{"compound": "O vacancy with added 2 H near the interface of SiO2 on the polar faces of 4H-SiC", "system": "depth 2.6 Å in a-SiO2 from interface 1, on Si-face 4H-SiC (0001)", "method": "TASK", "remark": "one site in one model; includes a wider rearrangement of the stack; its rebonding leaves an atom further out short of a bond; the same calculation in HSE06 missed its lab check", "ε(+2/0) − E_VBM, 4H-SiC [eV]": 0.57}
{"compound": "(V_O + 2H) near the interface of 4H-SiC(0001) with overlying Al2O3", "system": "depth 0.8 Å in a-Al2O3 from interface 1, on Si-face 4H-SiC (0001)", "method": "r2SCAN", "remark": "one site in one model; a metastable level in HSE06; the passivant doesn't stay bonded at the defect; the same calculation in HSE06 missed its lab check", "ε(+4/+3) − E_VBM, 4H-SiC [eV]": 0.28}